DFT results

r²SCAN+rVV10 predicts that RuCp2 adsorbed on bare W(110) (coverage 0.88 per nm², intact) (remark: partly dissociated, with a bond stretched by over 18%) has a shortest bond from adsorbate Ru to surface W of 2.66 Å, a shortest bond from adsorbate C to surface W of 2.23 Å, a shortest bond from adsorbate H to surface W of 2.02 Å, a largest change in Ru-C bond length on adsorption of 1.076 Å, a largest change in C-H bond length on adsorption of 0.101 Å and a largest change in C-C bond length on adsorption of 0.089 Å.